DFT results

r2SCAN meta-GGA gives the (001) surface of HfZrO (P21/c) a surface energy of 2.0 J/m². r²SCAN+rVV10 predicts that hexagonal SnSb$_2$Te$_4$ (P6$_3$mc, hexagonal) has a density of 6.33 g/cm³, an energy above competing phases of 2 meV/atom and a cohesive energy of 2.90 eV/atom. Experiment gives SnSb2Te4 (trigonal, R-3m) a density of 6.493 g/cm³ (calculated from lattice parameters). r2SCAN meta-GGA predicts that orthorhombic CaRhSn$_2$ (Cmcm, orthorhombic) has a formation energy of -0.7 eV per atom. HSE06 hybrid DFT predicts that Ca7Ge4Cl28 (P-1) has a calculated band gap of 5.0 eV. r2SCAN meta-GGA gives orthorhombic Fe$_2$Pt$_3$ (Fdd2, orthorhombic) a net magnetic moment of 1.5 μB per atom. DFT (PBEsol) gives the (001) facet of orthorhombic Ti$_4$Nb$_2$GaAlH$_2$ (Amm2, orthorhombic) a surface energy of 1.9 J/m². r²SCAN+rVV10 predicts that rhombohedral Na$_2$(N$_3$)Cl (R$\bar{3}$m, rhombohedral) has a formation energy of -0.8 eV per atom. DFT (PBEsol) gives monoclinic CsNbO$_2$F$_2$ (Pc, monoclinic) a largest coupling of a shear thickness vibration of 81.7 %, a largest transverse coefficient e31,f of a clamped film of 6.28 C/m² and a largest harvesting figure e31,f²/ε of 68.6 GPa.